Calculated properties

compound	symmetry	method	remark	top zone-centre optical mode [cm^-1]
AlBInP3	No. 156	r2SCAN	without LO-TO splitting	711